Simulation summary

Crystal; System; Functional; Remark; Result
Rh on ZnSe(001); -; r²SCAN with HSE06 band edges; "this method failed a lab check: a barrier's change between two contacts on one III–V crystal; this method failed a lab check: a barrier's change between two nitrides or other such compounds on Si or Ge"; "n-type barrier height 1.70 eV; p-type barrier height 0.59 eV"
carbon substituting for silicon at the Al(001)/Si(001) interface; 1.69×10¹⁴ per cm²; hybrid DFT (HSE06); "an idealized interface; the same calculation in r2SCAN failed its lab check"; Δφ_Bn, doped minus clean interface -0.01 eV
a-Ga0.6Si0.4O1.24N0.31 on a 4H-SiC substrate; -; DFT (r2SCAN); a learned potential made the glass; "volumetric mass density of the gate dielectric 3.618 g/cm^3; gate dielectric optical permittivity ε_opt 2.987"
P-31m Ta2N(0001)/C2/m Nb2Se(100) interface; -; r²SCAN+rVV10; -; "work of separation W_sep 3.20 J/m2; shortest film–substrate distance 2.50 Å; junction contact potential 0.94 eV"
Fm-3m NbC(100)/P42/mnm TaO2(110) interface; -; r²SCAN+rVV10; -; "work of separation W_sep 1.33 J/m2; shortest film–substrate distance 2.11 Å"
Pm-3m K3AuO(110)/Fm-3m CaF2(110) heterostructure; -; r²SCAN+rVV10 with HSE06 band edges; -; "VBO (K3AuO − CaF2) 4.18 eV; CBO (K3AuO − CaF2) -3.91 eV"
MoB2(01−12) covered by AgMg(110); -; r²SCAN+rVV10; -; "work of separation W_sep 2.58 J/m2; work of adhesion (lesser of the work of separation and twice the metal surface energy) 2.18 J/m2; contact angle 0 degrees; interface distance d_int 1.75 Å"
YZn/Si(110) Schottky junction; -; DFT (r2SCAN); -; energy per unit interface area -0.21 J/m2
brookite-type TiO2(001) covered by Sb(0001); -; r²SCAN+rVV10; this method failed a lab check: a work of adhesion's change between two substrates; "work of separation W_sep 0.29 J/m2; work of adhesion (lesser of the work of separation and twice the metal surface energy) 0.29 J/m2; contact angle 91 degrees"
Sb(0001)/monolayer WS2; -; r²SCAN+rVV10 with HSE06 band edges; this method failed a lab check: a barrier's change between two contacts, against spectra; "n-type barrier height 0.371 eV; p-type barrier height 1.696 eV"
In0.6875Ga0.3125P/MgS0.5625Se0.375Te0.0625 grown on In0.6875Ga0.3125P(110); -; HSE06 + SOC; this method failed a lab check: barrier for electrons; CBO (MgS0.5625Se0.375Te0.0625 − In0.6875Ga0.3125P) 0.579 eV
Fd-3m SrPd2(110) on F-43m ZnTe(110); -; r²SCAN+rVV10; this method failed a lab check: work of separation; work of separation W_sep 1.40 J/m2